- reaction Ni(tmeda)(C2H5)Cl* → Ni(tmeda)Cl* + C2H5* on Al-terminated Ni2Al3(10-11), tmeda: tetramethylethylenediamine: harmonic transition-state theory on optB88-vdW//rev-vdW-DF2 (remark: the same calculation in rev-vdW-DF2 missed its lab check on barriers; a bond is so stretched that an adsorbate may be little more than its pieces; a pose with a barely broken bond is lower) log10 of the forward rate constant in s⁻¹ at 200 °C 9.6, log10 of the forward rate constant in s⁻¹ at 300 °C 10.2, log10 of the forward rate constant in s⁻¹ at 400 °C 10.6
- layer of atomic O on the Si-terminated tetragonal MoSi2(112) surface, 9.7 oxygen atoms per square nanometer: r²SCAN+rVV10 on rescaled rev-vdW-DF2 geometries (remark: the same calculation in rev-vdW-DF2 missed its lab check on pure metals; the layer reconstructs the surface, and other reconstructions may be lower; metastable, as a structure with another adatom moved lies lower) E_ads per O atom vs. gas-phase H₂O − H₂, negative when exothermic -1.35 eV
- indium phosphide (F4̄3m), ordered alloy formed by replacing 1 out of every 8 P atoms with Te, charge-neutral In₈P₇Te cell with F4̄3m symmetry, under [111] uniaxial tensile stress, remaining stresses zero: r2SCAN meta-GGA transverse strain ε_⊥ orthogonal to [11̄0] and the load under an applied tensile strain of 1% -0.3 %, transverse strain ε_⊥ orthogonal to [11̄0] and the load under an applied tensile strain of 2.5% -0.7 %, transverse strain ε_⊥ orthogonal to [11̄0] and the load under an applied tensile strain of 5% -1.3 %, transverse strain ε_⊥ orthogonal to [11̄0] and the load under an applied tensile strain of 7.5% -1.9 %, transverse strain ε_⊥ orthogonal to [11̄0] and the load under an applied tensile strain of 10% -2.3 %, transverse strain ε_⊥ orthogonal to [11̄0] and the load under an applied tensile strain of 12.5% -2.6 %
- nickel monoaluminide (Pm3̄m), random distribution of Si on the Al sublattice, 24% of Al sites, equivalent to 11.8 per 100 total lattice sites: r²SCAN on PBEsol geometries estimated relative weight of Ni states in the Fermi-level PDOS 89 %, estimated relative weight of Al states in the Fermi-level PDOS 7 %, estimated relative weight of Si states in the Fermi-level PDOS 4 %
- lone Ag ad-atom directly on InAs(110), with no layer in between: r²SCAN+rVV10 (remark: this method missed its lab check on barriers) adatom migration barrier for hopping in the most favorable direction 0.228 eV
- β-gallium oxide, Li_{Ga}–Si_{Ga} pair, charge 0, spin 1/2, on the Ga site with 4 O at a mean 1.84 Å and the Ga site with 4 O at a mean 1.84 Å, about C1 symmetry, nucleus: Ga with 4 O at 1.81 to 1.89 Å, 1.89 Å from the atom with the most spin: r²SCAN on HSE06 geometries nuclear quadrupole coupling constant (NQCC) of gallium-69 -22.7 MHz, ∫(ρ↑ − ρ↓) dV over the atom's Voronoi cell -0.007 electrons
- monoclinic hafnium oxide, Sn_{Hf}–W_{Hf} pair, charge +1, spin 1/2, about C1 symmetry, nucleus: Sn with 6 O at 2.02 to 2.17 Å, part of the defect, 3.65 Å from the atom with the most spin: r²SCAN on HSE06 geometries (remark: the isotropic part lacks core polarization) ¹¹⁹Sn isotropic hyperfine parameter -129 MHz, axial component b of the tin-119 hyperfine tensor (A∥ = A_iso + 2b) -2.44 MHz
- reaction Rh(Me-amd)(CO)2* → Rh(Me-amd)(CO)* + CO* on Rh(111) precovered with 7.6 CO per nm², 1.57 nm² cell, Me-amd: N,N'-dimethylacetamidinate: harmonic transition-state theory on optB88-vdW//rev-vdW-DF2 (remark: the same calculation in rev-vdW-DF2 missed its lab check on clean surfaces' barriers; may be too fast, as any rise to the separated fragments isn't counted) log10 of the forward rate constant in s⁻¹ at 200 °C 13.0, log10 of the forward rate constant in s⁻¹ at 300 °C 13.1, log10 of the forward rate constant in s⁻¹ at 400 °C 13.1
- dried amorphous SiO2, with strained, exposed Si and 1.4 free OH per nm², C atom (in C6H16HfN2; bonded to 3 H and N; C-N 1.47 Å) of reacted Hf(NEtMe)4 (split into C6H16HfN2 (on O and Si) and 2 × C3H8N (on Si)), coverage 0.69 per nm²: PBEsol ΔSCF on r²SCAN+rVV10 geometries (remark: not checked against measurements; one small patch, and a learned potential made the glass; the surface is metastable, as it has a lower form; other products may be lower) carbon 1s core-electron binding-energy shift relative to C bonded to 3 H and N in gaseous Hf(NEtMe)4, averaged over 4 such atoms -0.22 eV
- the reaction HfH(cyclo[CCHCHCHCH])(NH)Cl* → Hf(cyclo[CCHCHCHCH])(NH)Cl* + H* on Hf/N-terminated HfN(100): rev-vdW-DF2 (remark: this method puts whole depositions too far uphill) reaction energy relative to isolated adsorbed species, without coadsorbate interactions 0.33 eV
- clean platinum (111) surface, ordered monolayer of the carboxylic acid C7H6O2 (R-COOH → RCOO* + ½ H2, R = phenyl), areal density 4.28 nm⁻², 2-molecule supercell: rev-vdW-DF2 (remark: this kind of calculation missed its lab check; such changes were mostly too negative) ΔΦ -2.23 eV
- In_Al point defect close to the interface of amorphous Al₂O₃ on amorphous InGaZnO₄, 1.4 Å deep in the a-Al₂O₃ layer measured from interface 2, bonded to 4 O: HISS (remark: one site in one model; shallow levels aren't counted) stable charge state across the a-InGaZnO₄ band gap 0.00 e
- IrSi (Pnma), interstitial Mo: r2SCAN meta-GGA Bader charge on Mo 0.36 e, local magnetic moment on Mo 0 Bohr magnetons, defect relaxation volume 23.1 Å^3, d_min(Mo-Si) 2.32 Å, d_min(Mo-Ir) 2.48 Å
- vitreous TeO₂, reaction Te-O + NH3 → Te-NH2 + H-O of one molecule with one Te-O bond, in the product, at one 2.12 Å Te–O bond picked for a low product, with the attacked Te bonded to 4 O, and the leaving O to 2 Te at 141° to the bond: r²SCAN+rVV10 (remark: a learned potential made the glass; other bonds change too) Te···O separation of the attacked centre and the leaving atom 3.62 Å, internuclear distance r between the attacked tellurium and the nitrogen of the attacking molecule 2.49 Å, N(molecule)–H(transferred) distance 2.60 Å, O···H distance (leaving atom to transferred atom) 1.00 Å
- amorphous Ga-Zn-O with Ga:Zn = 1:1, O atom (of a hydroxyl; neighbours Ga at 1.89 Å (which has 4 O), Ga at 2.15 Å (5 O); H at 0.999 Å; 1.0 Å from the defect) at interstitial H (charge +1; as a hydroxyl; nearest metals Ga at 2.4 Å, Zn at 2.6 Å, Zn at 2.6 Å, Ga at 2.6 Å and Zn at 2.7 Å), smeared by 1 eV, energy axis anchored to the peak position measured for ZnO: r²SCAN with half a core hole (remark: not checked against measurements; a learned potential made the glass) O K-edge σ_abs at peak 1 of 2 0.74 Mb, O K-edge absorption cross section at the 2nd of 2 peaks 1.71 Mb
- amorphous Ga-Zn oxide (Ga:Zn = 5:1), O atom (bonded to 3 Ga; 3.68 Å from the defect) at interstitial H (charge +1; as a hydroxyl; nearest metals Ga at 2.4 Å, Ga at 2.4 Å, Ga at 2.8 Å, Zn at 2.9 Å and Ga at 3.0 Å): r2SCAN meta-GGA (remark: not checked against measurements; a learned potential made the glass; without the cell's charged background, about 0.2 eV higher per unit of positive charge; with the core hole its sign may differ) initial-state chemical shift of the O 1s binding energy from its mean in the defect-free film 0.04 eV, O 1s binding energy shift in the initial-state approximation, relative to the same atom without the defect 0.03 eV